First-principles data

Formula & System & Functional & Calculated band gap [eV] \\
\hline
CoNi2 & (001) film, about 10 Å thick & r2SCAN & 0.0 \\